Simulation summary

optB88-vdW run on FePdSb4(001) slab [#14], 9.6-Å-thick slab finished: WF = 4.36 eV
DFT (LDA) run on Sc3Ru2IrAl3(10-10) slab [#189], 17.6-Å-thick slab finished: WF = 3.64 eV
DFT-r2SCAN run on PtCuAl, (110)-cut slab, thickness ≈ 8 Å finished: WF = 4.57 eV
DFT-PBEsol run on Sc3RhPd2Ga3(10-10) slab [#189], 12.6-Å-thick slab finished: WF = 3.94 eV
DFT-r2SCAN run on Y2Ni3(110) slab [#64], 6.6-Å-thick slab finished: WF = 3.34 eV
DFT-HSE06 run on YbNi4P2(001) slab [#136], 5.3-Å-thick slab finished: WF = 3.93 eV
r2SCAN+SOC run on Ti5Rh4Pt [P4/mmm], (110) surface, 4.1 Å film finished: WF = 4.19 eV
DFT (LDA) run on Ta2NbVN4(11-20) slab [#187], 5.8-Å-thick slab (remark: doubtful) finished: WF = 4.01 eV